a tetragonal Mn₂AlSi(1 0 0) slab (I4/mmm) (5.6 Å film) was studied in HISS, where its workfunction equals 4.24 eV.
an orthorhombic ZnSnO₃(0 1 0) slab (Pnc2) (3.9 Å film) was studied in HSE06, where its average nearest-neighbor distance ⟨dNN⟩ equals 1.992 angstrom, its film thickness measured between the outermost atomic centers equals 2.505 angstrom and its minimum nearest-neighbour distance equals 1.946 angstrom.